At the LDA level, In3Al2P5 (space group C2/m) shows a near-Fermi-level density of states (DOS, window half-width ≈ 0.4 eV) of 0.443 states/eV per atom.

According to HSE12s, a neutral lanthanum-on-gold antisite defect in La-Y-Au-Zn compound LaYAuZn (space group F-43m) (32 atoms/cell) has a near-Fermi-level density of states (DOS, window half-width ≈ 0.4 eV) of 0.713 states/eV per atom.

At the r²SCAN+SOC level, Hf6CuGa2 (space group P-62m) shows a near-Fermi-level density of states (DOS, window half-width ≈ 0.4 eV) of 0.821 states/eV per atom.

At the LDA level, O substituting for S (3-fold site) in V4AlS8 (space group F-43m) (12.5% O) shows a near-Fermi-level density of states (DOS, window half-width ≈ 0.4 eV) of 0.704 states/eV per atom, an electron spin polarization in an energy window around EF of 4.04 %, a net spin magnetisation per cell of 0.981 Bohr magnetons and a largest local spin magnetic moment μ_spin of 0.322 Bohr magnetons.

At the vdW-DF level, a platinum-on-gold substitution in Nb-Au compound NbAu₂ (space group Cmcm) (site fraction 1/24) shows a near-Fermi-level density of states (DOS, window half-width ≈ 0.4 eV) of 0.634 states/eV per atom.

According to r2SCAN, a neutral interstitial nitrogen atom in Ca-Fe-Al compound CaFe₂Al₃ (space group Cmcm) (24 atoms/cell) has a near-Fermi-level density of states (DOS, window half-width ≈ 0.4 eV) of 0.466 states/eV per atom, an electron spin polarization in an energy window around EF of -17.74 %, a net spin magnetisation per cell of 13.09 Bohr magnetons and a largest local spin magnetic moment μ_spin of 1.926 Bohr magnetons.

At the LDA level, a neutral Au-on-In antisite (site 4 of 4) in Au5Ag3In6Sn2 (space group Pmm2) (32-atom cell) shows a near-Fermi-level density of states (DOS, window half-width ≈ 0.4 eV) of 0.337 states/eV per atom.

According to OFR2, LiBa₃Nb₂O₉ (lithium barium niobium oxide) (space group P-3m1) has a near-Fermi-level density of states (DOS, window half-width ≈ 0.4 eV) of 0.660 states/eV per atom.

At the LAK level, an antimony-on-germanium substitution (6-fold site) in Ca₃Mg₄Ge₄ (calcium magnesium germanide) (space group C2/m) (site fraction 1/12) shows a near-Fermi-level density of states (DOS, window half-width ≈ 0.4 eV) of 0.157 states/eV per atom.

According to HSE06, CuAgO₂ (copper silver oxide) (space group I4₁22) has a near-Fermi-level density of states (DOS, window half-width ≈ 0.4 eV) of 0.338 states/eV per atom and a ΔH_mix relative to AgO (P42/mmc) and CuO (P42/mmc) of -13.73 meV/atom.

According to HSE06, Mg6ZnGa2 (space group P-62m) has a near-Fermi-level density of states (DOS, window half-width ≈ 0.4 eV) of 0.337 states/eV per atom.

At the r²SCAN+rVV10 level, Ba₂TiFeO₆ (barium titanium iron oxide) (space group Fm-3m) shows a near-Fermi-level density of states (DOS, window half-width ≈ 0.4 eV) of 0.166 states/eV per atom, an electron spin polarization in an energy window around EF of 89.90 % and a largest local spin magnetic moment μ_spin of 3.448 Bohr magnetons.

According to LDA, a neutral molybdenum-on-silicon antisite defect (next to 1 Mo, 5 Si and 4 Zr) in Zr₂MoSi₆ (zirconium molybdenum silicide) (space group C222) (36 atoms/cell) has a near-Fermi-level density of states (DOS, window half-width ≈ 0.4 eV) of 0.372 states/eV per atom.

At the optB86b-vdW level, a neutral molybdenum-on-tantalum antisite defect (next to 6 Se) in TaMoSe₃Te (space group Pmm2) (24 atoms/cell) (remark: doubtful: the cell's symmetry or starting geometry may have kept it from a lower structure) shows a near-Fermi-level density of states (DOS, window half-width ≈ 0.4 eV) of 0.561 states/eV per atom.

At the r2SCAN level, CeCuOTe (space group P4/nmm) shows a near-Fermi-level density of states (DOS, window half-width ≈ 0.4 eV) of 0.768 states/eV per atom, an electron spin polarization in an energy window around EF of 98.17 % and a largest local spin magnetic moment μ_spin of 0.960 Bohr magnetons.

At the rev-vdW-DF2 level, PtNi₃GeSi₃ (space group R3) (remark: doubtful: the average over energy may be far from the value at the Fermi level itself, and can even change the other way) shows a near-Fermi-level density of states (DOS, window half-width ≈ 0.4 eV) of 0.405 states/eV per atom.